DFT results

InAl2P3 (space group P3m1), Al_P^{0} center (next to 1 Al and 3 In), periodic cell with 24 atoms by PBEsol (remark: doubtful) -> net μ_spin per cell 0.153 μ_B, largest atomic spin magnetic moment 0.015 μ_B
CsCl-type CsI (space group Pm-3m), neutral I vacancy, 32-atom cell by PBE -> net μ_spin per cell 0.931 μ_B, largest atomic spin magnetic moment 0.007 μ_B
In3As2Sb (space group P3m1), Sn_Sb center, 1 of 4 replaced by HSE06 (remark: doubtful) -> net μ_spin per cell 0.500 μ_B, largest atomic spin magnetic moment 0.134 μ_B
Pb2ZrTiO6 (lead zirconate titanate 50/50) (space group Pmm2), P_O center (next to 2 Zr), P doping level: 16.7% by MS2 (remark: doubtful: the moment doesn't fit the electron count, so bands are partly filled on this k-mesh) -> net μ_spin per cell 0.521 μ_B, largest atomic spin magnetic moment 0.166 μ_B